{"compound": "niobium zirconium titanium oxide (NbZrTi2O8)", "space_group": "P-4m2", "method": "GGA-PBEsol", "magnetic moment [μB/atom]": 0.07}
{"compound": "Ni-Sn compound NiSn", "space_group": "Pm-3m", "method": "LDA", "second-order elastic constant C44 [GPa]": 6.29, "Poisson's ratio (Voigt–Reuss–Hill average)": 0.462, "polycrystalline longitudinal sound velocity [km/s]": 4.094, "isotropic aggregate VS [km/s]": 1.087, "Debye temperature from elastic constants [K]": 149.2}
{"compound": "Ag-Cu-Au-Sn compound AgCuAu2Sn2", "space_group": "Cmcm", "system": "(001) biaxial strain, ε∥ = +2.4%, ε⊥ = 0", "method": "GGA-PBE", "remark": "doubtful", "total energy per atom referenced to zero strain [meV/atom]": 11.73}
{"compound": "GeSiO4", "space_group": "P-421m", "system": "(001) biaxial strain, ε = -1.2%", "method": "HSE06@PBE", "calculated Eg [eV]": 5.12}